Calculated properties

Formula & Space group & Functional & Energy of mixing from Rb2SrZn2S4 and Rb2SrZn2Se4 in the C2/m structure [meV/atom] \\
\hline
Rb2SrZn2SeS3 & Cm & r2SCAN & -2.717 \\